HSE predicts that Na2CoSnO4 [P2/m] has a magnetic moment per atom of 0.38 Bohr magnetons per atom.

OFR2 predicts that MnSiO3 [R-3] (+1.6% biaxial strain in the (0001) plane, other dimensions held) has a magnetic moment per atom of 0.00 Bohr magnetons per atom.

r2SCAN+rVV10 gives the cesium barium manganese bromide Cs₂BaMnBr₆ [P3̄m1] a magnetic moment per atom of 0.50 Bohr magnetons per atom.

HSE predicts that the magnesium vanadium oxide MgVO₂ [C2/m] (uniaxial [100] strain of +1%) has a magnetic moment per atom of 0.00 Bohr magnetons per atom.

HSE predicts that MnPt5 [Cmmm] (+2% biaxial strain in the (010) plane, other dimensions held) has a magnetic moment per atom of 1.04 Bohr magnetons per atom.

HSE gives the titanium aluminum oxide TiAlO₃ [R3̄] ((0001) plane strained biaxially by -0.5%) a magnetic moment per atom of 0.20 Bohr magnetons per atom.

LDA gives the calcium iron silicide CaFe₂Si₂ [I4/mmm] a magnetic moment per atom of 0.53 Bohr magnetons per atom.

MS1 gives the Nb-Ni compound NbNi₃ [Pm3̄m] a magnetic moment per atom of 0.22 Bohr magnetons per atom.